BaSr2CaS4 (Cmmm); WC (remark: doubtful: it includes the strain energy of another functional's geometry); energy of mixing from Sr3CaS4 and Ba3CaS4 in the Cmmm structure: -2.726 meV/atom